First-principles data

KIrS2 (space group R-3m)
functional: r2SCAN meta-GGA
theoretical density: 5.144 g cm⁻³
average nearest-neighbor distance: 2.541 Å
unit cell dimension a: 3.671 Å
unit-cell parameter c: 24.52 Å
mean distance d_avg of the 2 nearest atoms from the K site: 2.951 Å

tetragonal RbKSn2Sb2 (space group P4mm)
functional: DFT (PBEsol)
average DOS within approximately ±0.2 eV of the Fermi level: 0.463 states/eV per atom

orthorhombic InGaNSb (space group Pmn2_1)
functional: HSE06 hybrid DFT
average DOS within approximately ±0.2 eV of the Fermi level: 0.220 states/eV per atom

Cd5ZnS4Te2 (space group Cm)
functional: HSE06 hybrid DFT
E_form: -0.7 eV per atom

monoclinic TaNiSi (space group C2/m)
functional: SevenNet-0 (machine-learned potential)
bulk modulus K: 202 GPa

tetragonal ordered MgS0.2Se0.8 (space group I4/mmm), (001) in-plane biaxial strain of -1.5%
functional: mBJ
theoretical lowest direct bandgap: 3.238 eV

tetragonal BaCaAg2Te2F2 (space group P4mm)
functional: PET-OMat-S (machine-learned potential)
mean atomic volume: 24 Å3/atom

tetragonal V3TiRh2 (space group P4mm)
functional: DFT-LDA
average DOS within approximately ±0.2 eV of the Fermi level: 1.187 states/eV per atom

Sc2GaAl2N5 (space group R-3m)
functional: HSE06 hybrid DFT
theoretical bandgap energy: 1.7 eV

HfZrSn (space group P4/nmm)
functional: HSE06 hybrid DFT
average DOS within approximately ±0.2 eV of the Fermi level: 0.617 states/eV per atom

rhombohedral Ag2SrGeCl6 (space group R3)
functional: r2SCAN meta-GGA
static dielectric constant ε_0: 16

monoclinic AlNbO4 (aluminium niobate) (space group P2/c)
functional: DFT (PBEsol)
theoretical bandgap energy: 3.2 eV

trigonal Pb2H2O2ClBr (space group P3m1)
functional: r2SCAN+SOC
theoretical bandgap energy: 2.9 eV

tetragonal Ni2PdZn3 (space group P4/mmm)
functional: MACE-MPA-0 (machine-learned potential)
remark: doubtful: the cell is unstable against strain in DFT
C44: 89.99 GPa
VRH Poisson's ratio: 0.370

Cu3ZnGa2 (space group P4/mmm)
functional: optB88-vdW
remark: doubtful: it includes the strain energy of another functional's geometry
E_form: 0.0 eV per atom

cubic BaSrNb2O6 (space group Fm-3m)
functional: r2SCAN+rVV10
mean atomic volume: 13 Å3/atom

triclinic CsVOBrCl3 (space group P1), (100) in-plane biaxial strain of -1%
functional: r2SCAN meta-GGA
remark: without LO-TO splitting
maximum zone-center phonon frequency (no LO-TO splitting): 1063 cm-1

monoclinic Ag2In2SeTe3 (space group C2)
functional: optPBE-vdW
mean atomic volume: 34 Å3/atom

tetragonal SrMgAg5 (space group I-4m2), +0.75% [001] uniaxial strain
functional: HSE06 hybrid DFT
theoretical bandgap energy: 0.0 eV

tetragonal MgRh2B2 (space group I4/mmm)
functional: DFT-LDA
average DOS within approximately ±0.2 eV of the Fermi level: 0.141 states/eV per atom

tetragonal Pd3Au (space group I4/mmm), at 4 GPa
functional: r2SCAN+SOC
average DOS within approximately ±0.2 eV of the Fermi level: 1.415 states/eV per atom
mean carrier speed at the Fermi energy: 2.544 10⁵ m/s

tetragonal CrMn2Pt (space group P4/mmm)
functional: DFT-LDA
remark: doubtful
E_form: -0.1 eV per atom

monoclinic CGeSi (space group C2/m)
functional: vdW-DF-cx
remark: doubtful: it includes the strain energy of another functional's geometry
E_form: 0.4 eV per atom

orthorhombic RbKPdBr4 (space group Pmmm), at 6 GPa
functional: r2SCANh
theoretical lowest direct bandgap: 1.978 eV